Simulation summary

1. gaseous GaEt, name: ethylgallium: G0W0@ωB97X-D3(BJ)//ωB97X-D3(BJ) (remark: not checked against measurements) binding energy of occupied level 8 (counted from the highest, with levels of like energy grouped) 23.8 eV, binding energy of occupied level 9 (counted from the highest, with levels of like energy grouped) 25.6 eV, binding energy of occupied level 10 (counted from the highest, with levels of like energy grouped) 25.9 eV
2. amorphous ternary oxide containing gallium and zinc in a mole ratio of 1 to 1, O atom (bonded to 1 Ga and 3 Zn; 3.24 Å from the defect) at an O vacancy with one H 2.2 Å away (charge -1; as H on metal; the missing O was bonded to 1 Ga and 3 Zn; the metals nearest to the vacant site are Zn at 1.5 Å, Zn at 1.9 Å, Zn at 2.1 Å, Ga at 2.3 Å and Ga at 3.4 Å): r2SCAN meta-GGA (remark: such values missed their lab check; a learned potential made the glass; the structure isn't a minimum in HSE06; metals trap two of the electrons) quadrupole coupling C_Q of ¹⁷O -3.60 MHz, field-gradient asymmetry η 0.78
3. pristine Rh(111) slab, band of the antisymmetric Rh-O stretch of O bonded to C and three Rh (mixed with the skeletal bend at Rh bonded to O and 9 Rh; 2 modes per cell) at the reacting site before the step OMe* → O* + CH3* (earlier: OMe is adsorbed alone), 1.0 nm² cell: r2SCAN+rVV10 mean length of the stretching bonds 2.125 Å, Cartesian force constant between the bond's two atoms (along the bond) 4.7 eV/Å², share of the named motion in the band 64 %
4. the second transition state in the aqueous cleavage of the Si-O bond of SiF3-OSi(OH)3 (a cluster model of SiO2) by water, no further explicit waters, etchant at 1 mol/L, associative path; at this point: H transfer: B3LYP-D4/C-PCM Si-O distance (bond to the leaving group) 1.826 Å, magnitude of the imaginary frequency 1424 cm-1
5. surface step Mo(PF3)5* → Mo(PF3)4* + PF3* on molybdenum/silicon-terminated tetragonal MoSi2(110): RPBE//rev-vdW-DF2 (remark: only an estimate, as no saddle converged) activation barrier from the adsorbed reactant 0.47 eV
6. reaction Ru(Me-amd)2(CO)2* → Ru(Me-amd)2(CO)* + CO* on Ru(10-15) precovered with 11.8 H per nm², 1.69 nm² cell, Me-amd: N,N'-dimethylacetamidinate: rev-vdW-DF2 (remark: DFT didn't follow the whole path) Ru-C distance in the transition state (breaking bond) 3.09 Å, magnitude of the transition state's imaginary frequency (rigid slab) 77 cm-1, net Bader charge on the adsorbate in the transition state -0.96 e, zero-point correction to the forward barrier -0.02 eV
7. the reaction CoCp2(g) + CH3OH(g) → Co(s) + 2 CpH(g) + HCHO(g): rev-vdW-DF2 (remark: this method missed its lab check, putting depositions too far uphill) electronic reaction energy 0.79 eV, reaction free energy with each gas at 1 bar (200 °C) -0.05 eV, reaction free energy with each gas at 1 bar (300 °C) -0.20 eV, reaction free energy with each gas at 1 bar (400 °C) -0.35 eV
8. Nb3Al (Pm-3n), free-standing 1.01 nm thick (110) film, 11 atomic layers, both faces Nb-terminated and cut 0.92 Å above the next Al layer, 300 K, current along [1-10]: PBEsol on rescaled r2SCAN geometries (remark: not checked against measurements; functionals differ widely on its moments) ballistic conductance per width (Fermi level shifted by -0.2 eV) 9.53 G₀/nm, ballistic conductance per width (Fermi level shifted by -0.1 eV) 9.17 G₀/nm, ballistic conductance per width (Fermi level shifted by +0.1 eV) 6.80 G₀/nm, ballistic conductance per width (Fermi level shifted by +0.2 eV) 4.24 G₀/nm
9. amorphous ternary oxide containing gallium and zinc in a mole ratio of 1 to 5, Zn atom (bonded to 4 O; 3.99 Å from the defect) at an O vacancy holding one H (charge -1; as H on metal; the missing O was bonded to 4 Zn; nearest metals Zn at 1.6 Å, Zn at 1.8 Å, Zn at 2.1 Å, Zn at 2.3 Å and Zn at 3.1 Å): LAK on r2SCAN geometries (remark: such values missed their lab check; a learned potential made the glass; it may ionize in a larger cell; metals trap two of the electrons, and in HSE06 such forms are almost never as stable as charge +1) quadrupole coupling C_Q of ⁶⁷Zn -21.1 MHz
10. adsorbed zinc cluster of 6 atoms on clean MgO(100), lowest form found, unreacted with the surface: HSE06+D3(BJ)//r2SCAN+rVV10 (remark: the same calculation in r2SCAN+rVV10 missed its lab check; a larger cell may hold a lower, longer shape; the flat form isn't level) binding energy per atom against isolated adatoms (positive if bound) 0.26 eV, binding energy per atom against free atoms (positive if bound) 0.58 eV, energy to split into adsorbed clusters of 4 and 2 atoms 0.61 eV
11. zinc-blende GaP (F-43m), N on P's site next to a vacancy of P, charge -1, C1 symmetry: r2SCAN meta-GGA mean distance from N to 4 Ga neighbours (for the defect's N, 64-site cell, one k-point) 2.055 Å, net spin moment 0 μB
12. amorphous In-Ga-Zn oxide (In:Ga:Zn = 1:2:1), Ga atom (neighbours O at 1.80, 1.85 and 1.86 Å; H at 1.58 Å; nearest metal Zn at 2.98 Å; 1.58 Å from the defect) at an O vacancy with one H 2.4 Å away (charge -1; as H on metal; the missing O was bonded to 3 Ga; the metals nearest to the vacant site are Ga at 1.4 Å, Zn at 2.0 Å, Ga at 2.3 Å, Zn at 3.0 Å and Ga at 3.2 Å): r2SCAN ΔSCF (remark: not checked against measurements; a learned potential made the glass; metals trap two of the electrons, and in HSE06 such forms are almost never as stable as charge +1; without the cell's charged background, about 0.2 eV higher per unit of positive charge) core-level Ga 2p binding-energy shift (relative to its element's mean in the defect-free film) -0.21 eV